First-principles data

PuBr3 (space group P63/m) | PBEsol+SOC | largest single-site spin moment (m_max): 4.688 μB | maximum absolute local orbital moment: 3.349 μB
Ga₃Al₂PSb₄ (space group R3m, #160), (11-20) slab, film 4.2 angstroms in thickness | HISS+SOC | calculated smallest valence-to-conduction band gap at the same k-point: 2.265 eV
Nb2Co3Cu (space group Ama2) | HSE06 | DOS within ~0.4 eV of EF: 0.498 states/eV per atom | degree of spin polarisation around EF: 1.42 % | largest single-site spin moment (m_max): 2.113 μB
lead zinc sulfide (Pb₃Zn₂S₅) (space group C2/m, #12), (010) slab, film 8.2 angstroms in thickness | HSEsol+SOC | calculated smallest valence-to-conduction band gap at the same k-point: 1.823 eV
cesium lead fluoride (CsPb₂F₅) (space group I4/mmm, #139), neutral F vacancy (V_F) (2-fold site), cell size N_atoms = 32 | r²SCAN | calculated maximum gap around the Fermi energy: 1.844 eV | calculated electronic gap between occupied and empty levels: 0.940 eV
β-cristobalite SiO2 (space group I-42d), Fe substituting for Si, 1 in 8 | HLE16 | total magnetic moment per cell: 4.001 μB | largest single-site spin moment (m_max): 3.526 μB
Ag₂Zn₃Ga₂ intermetallic (space group C2/m, #12), (001) slab, film 6.5 angstroms in thickness | r²SCAN+SOC (remark: doubtful: it includes the strain energy of another functional's geometry) | surface energy: 0.63 J m-2
calcium iridium nickel antimonide (Ca₂IrNi₄Sb₃) (space group C222, #21), Ag atom occupying a Ni lattice site (Ag_Ni) (site 3 of 3), 1 of 12 replaced | PBEsol | DOS within ~0.4 eV of EF: 0.776 states/eV per atom
TiIr₂Ga intermetallic (space group P4/mmm, #123), Al atom occupying a Ga lattice site (Al_Ga), 1 of 8 replaced | HSE06 (remark: doubtful: it includes the strain energy of another functional's geometry) | energy of substitution: -0.90 eV
Zn₂SiO₄ (space group I-42d, #122), Rh atom occupying a Si lattice site (Rh_Si), 1 of 6 replaced | r²SCAN | calculated maximum gap around the Fermi energy: 1.039 eV | calculated electronic gap between occupied and empty levels: 1.039 eV [experiment: undoped Zn2SiO4 (willemite, R-3): band gap = 5.4 eV]
NbSiSb (space group P4/nmm, #129), (100) slab, film 3.6 angstroms in thickness | TASK | calculated band gap: 0.00 eV
Sr₂Sn₂Se₃S (space group Cm, #8) | r²SCAN | hole effective mass mh* harmonically averaged over directions: 0.124 m_0 | formation energy referenced to the Cm phases of SrSnS₂ and SrSnSe₂: -2.960 meV per atom
magnesium vanadium iodide (Mg₂VI₆) (space group P-1, #2), S atom occupying an I lattice site (S_I) (next to 3 Mg), 1 of 24 replaced | r²SCAN+D3(BJ) | total magnetic moment per cell: 11 μB | largest single-site spin moment (m_max): 2.676 μB
zirconium rhodium arsenide (ZrRhAs) (space group P31m, #157), neutral As-on-Rh antisite defect (As_Rh), relative to the pure elements, supercell of 27 atoms | PET-OMAD-S (machine-learned potential) | energy of formation: 1.99 eV
Cu₃In intermetallic (space group Immm, #71) | LDA | DOS within ~0.4 eV of EF: 0.267 states/eV per atom
MgMnHfSe4 (space group Imma), Bi substituting for Mn, 1 in 4 | HSE06 (remark: doubtful: it includes the strain energy of another functional's geometry) | energy of substitution: 2.13 eV